Calculations on InP [F-43m] (under a constant hydrostatic pressure of 8 GPa, in tension along [111], other stresses relaxed, stress and strain counted from the hydrostatic state) with DFT-r2SCAN yield a volume change at 27.5% tensile strain of 15.0 % and a volume change at 30% tensile strain of 20.0 %.
With DFT-r2SCAN, we obtain for an ordered alloy formed by replacing 1 out of every 8 Ga atoms with Cd in gallium(III) arsenide (GaAs) [F-43m] (neutral Ga7CdAs8 cell of symmetry F-43m, in tension along [111], other stresses relaxed) a volume change at 15% tensile strain of 9.8 %, a volume change at 16.2% tensile strain of 10.9 % and a volume change at 17.5% tensile strain of 12.0 %.